Mg3ZnIn4As4Se4 (R3m) by PET-OMat-S (machine-learned potential) => G_H 21.35 GPa, VRH Young's modulus 55.56 GPa, elastic constant C11 82.58 GPa, elastic constant C12 33.58 GPa, elastic constant C13 26.62 GPa, elastic constant C33 80.63 GPa
monoclinic Sb2TeSeBr2 (No. 6) by rVV10 => G_H 13.75 GPa, VRH Young's modulus 35.19 GPa, mixing enthalpy with respect to P3m1 SbTeBr and P3m1 SbSeBr 4.054 meV/atom, Poisson's ratio (Voigt–Reuss–Hill average) 0.280
rhombohedral Zn3V2O8 (zinc orthovanadate) (No. 166) by PET-OMAD-S+D3(BJ) (machine-learned potential) => G_H 57.41 GPa, VRH Young's modulus 151.1 GPa, elastic constant C11 205.2 GPa, elastic constant C12 107.2 GPa, elastic constant C13 90.40 GPa, elastic constant C33 246.5 GPa
tetragonal ScNi2Cu4 (No. 139) by PET-OMat-S (machine-learned potential) => G_H 46.96 GPa, VRH Young's modulus 126.5 GPa, elastic constant C11 186.1 GPa, elastic constant C12 138.6 GPa, elastic constant C13 85.73 GPa, elastic constant C33 251.0 GPa